We ran r²SCAN on FeCo5 (space group Cmmm, no. 65) and found that its reflectance (450 nm) is 53 %, its reflectance (550 nm) is 51 %, its reflectance (633 nm) is 48 % and its reflectance (650 nm) is 49 %. We ran r²SCAN on Zr8C2N (space group C2/m, no. 12) and found that its reflectance (450 nm) is 47 %, its reflectance (550 nm) is 48 %, its reflectance (633 nm) is 49 % and its reflectance (650 nm) is 49 %.